Ag2FeF5 (#71) by r2SCAN+U → hole effective mass along the a axis 2.2 mₑ, mh* along b 6.3 mₑ, m*h,∥c 25 mₑ